{"formula": "CsRbNa2Se2", "sg": "P4mm", "case": "neutral interstitial Na, 24-atom supercell", "xc": "r2SCAN", "largest displacement of a host atom [Å]": 0.422}
{"formula": "strontium orthovanadate (Sr3V2O8)", "sg": "R-3m", "case": "Rh replacing Sr (10-fold site), 1 out of 6", "xc": "PBEsol", "total spin moment ms of the cell [μ_B]": 3}
{"formula": "magnesium orthogermanate (Mg2GeO4)", "sg": "Fd-3m", "case": "Sn replacing Ge, 1 out of 8", "xc": "PBEsol", "substitution energy [eV]": 0.69}
{"formula": "InTeS", "sg": "Cmcm", "case": "(100) surface, 7.8 Å film", "xc": "r2SCAN", "remark": "doubtful", "density of states within about 0.2 eV of the Fermi energy [states/eV per atom]": 0.324}
{"formula": "MnFe2Al", "sg": "I4/mmm", "case": "Au substituting for Fe, 1 in 16", "xc": "PBEsol", "lattice constant a [Å]": 3.987, "cell parameter along the c axis [Å]": 5.666, "avg. dopant–NN distance (8 neighbors) [Å]": 2.540, "relative variation of the volume per atom [%]": 2.817}
{"formula": "Sr3Au4Al2", "sg": "C2/m", "xc": "LDA", "density of states within about 0.2 eV of the Fermi energy [states/eV per atom]": 0.564}
{"formula": "Ni3AgSn2Bi(010)", "sg": "Cm", "case": "slab thickness = 10.4 Å", "xc": "HSE06", "remark": "doubtful: it includes the strain energy of another functional's geometry", "surface energy σ [J/m^2]": 0.93}
{"formula": "WPtAl", "sg": "I-4m2", "xc": "PBEsol", "density of states within about 0.4 eV of the Fermi energy [states/eV per atom]": 0.484}
{"formula": "TiPd2", "sg": "I4/mmm", "case": "W replacing Pd, 1 out of 18", "xc": "r²SCAN+D3(BJ)", "density of states within about 0.4 eV of the Fermi energy [states/eV per atom]": 0.668}
{"formula": "Ta2Pd4Au3", "sg": "C2/m", "xc": "MS1", "density of states within about 0.2 eV of the Fermi energy [states/eV per atom]": 0.297}
{"formula": "Cd2SnO4", "sg": "Pbam", "case": "Si substituting for O (5-fold site), 1 in 16", "xc": "r2SCAN", "remark": "doubtful: the moment doesn't fit the electron count, so bands are partly filled on this k-mesh", "total spin moment ms of the cell [μ_B]": 1.5, "largest local spin magnetic moment μ_spin [μ_B]": 0.422}
{"formula": "Ta2Pt4Ni3", "case": "(001)-oriented film, about 8 Å thick, orientation given in the ordered crystal's axes, with palladium in place of the outermost nickel", "xc": "HSE06", "density of states within about 0.2 eV of the Fermi energy [states/eV per atom]": 0.576}